(tert-butyl)phosphine adsorbed on dried amorphous SiO2, with strained, exposed Si and 1.4 free OH per nm² (1.45 nm² cell) was studied in ωB97M-V//r2SCAN+rVV10 (remark: not checked against measurements; one patch of a glass that a learned potential made; the slab has a lower form), where its adsorption energy for molecular (undissociated) adsorption, negative if favorable equals -1.20 eV. H2O adsorbed on a full inhibitor layer of butylphosphonic acid (bound by BuPO3H2 + OH* → PC4H10O3* + H2O; 4.5 per nm²) on hydroxylated m-ZrO2(-111) with 4.5 bridging OH/nm² (1.33 nm² periodic slab model) was studied in ωB97M-V//r2SCAN+rVV10 (remark: r2SCAN+rVV10 missed its lab check on layers' densities and losses; the reference surface relaxed to a lower form), where its adsorption energy for molecular (undissociated) adsorption, negative if favorable equals -0.40 eV. HfCl4 adsorbed on a full inhibitor layer of bis(dimethylamino)dimethylsilane (bound by SiMe2(NMe2)2 + H* → SiC4H12N* + C2H7N; 2.0 per nm²), less one molecule per cell, on β-Si3N4(0001) with 6.0 OH and 6.0 NH per nm² (1.50 nm² cell) was studied in rev-vdW-DF2//r2SCAN+rVV10 (remark: not checked against measurements; includes a rearrangement of the surface; the slab has a lower form), where its adsorption energy for molecular (undissociated) adsorption, negative if favorable equals -1.44 eV. Within HSE06-D3(BJ)//r2SCAN+rVV10, PH3 adsorbed on bare Si(100) in the p(2×2) buckled-dimer reconstruction (1.18 nm² periodic slab model) (remark: not checked against measurements) is found to have an adsorption energy for molecular (undissociated) adsorption, negative if favorable of -1.42 eV. 1,3-dimethylimidazol-2-ylidene adsorbed on amorphous HfO2 with 6.7 OH per nm² (1.19 nm² cell) was studied in ωB97M-V//r2SCAN+rVV10 (remark: not checked against measurements; one patch of a glass that a learned potential made), where its adsorption energy for molecular (undissociated) adsorption, negative if favorable equals -1.78 eV. Within rev-vdW-DF2//r2SCAN+rVV10, tricarbonyl(trimethylenemethane)ruthenium adsorbed on a full inhibitor layer of pyridine (bound by pyridine → C5H4N* + ½ H2; 4.7 per nm²) on bare Cu(111) (1.48 nm² cell) (remark: not checked against measurements) is found to have an adsorption energy for molecular (undissociated) adsorption, negative if favorable of -0.43 eV. Within ωB97M-V//r2SCAN+rVV10, bis(cyclopentadienyl)dihydridomolybdenum adsorbed on a full inhibitor layer of acetic acid (bound by AcOH + OH* → C2H3O2* + H2O; 5.4 per nm²), less one molecule per cell, on amorphous Al2O3 with 7.2 OH per nm² (1.11 nm² cell) (remark: not checked against measurements; one patch of a glass that a learned potential made; the reference layer relaxed to a lower form; the slab has a lower form) is found to have an adsorption energy for molecular (undissociated) adsorption, negative if favorable of -0.93 eV. MoCl5 adsorbed on 4H-SiC(0001) slab with every top-layer silicon atom terminated by one OH group (0.98 nm² periodic slab model) was studied in HSE06-D3(BJ)//r2SCAN+rVV10 (remark: not checked against measurements; on the hexagonally stacked one of this polytype's two terraces), where its adsorption energy for molecular (undissociated) adsorption, negative if favorable equals -0.61 eV.